Calculated properties

r2SCAN+rVV10 gives Rb3KAu6S5 (P31m) an energy above hull of 24 meV/atom, a cohesive energy of 3.47 eV/atom, a density of 6.41 g/cm³ and a formation energy with spin-orbit coupling of -0.675 eV/atom.
r2SCAN+U+rVV10 predicts that Co(PF6)2 (P-1) has an energy above hull of 16 meV/atom and a density of 3.53 g/cm³.
r2SCAN predicts that SrCrIn5 (P4/mmm) has a width of hyperbolic range of 0.00 eV and a mean interband ε2 from 800 to 2500 nm of 51.
r2SCAN+U predicts that MgNiFeO(PO4)2 (Pnma) has an electrons per atom (filled shells, O 2p) of 5.1 and a band centre from the valence band top (filled shells, O 2p) of -3.31 eV.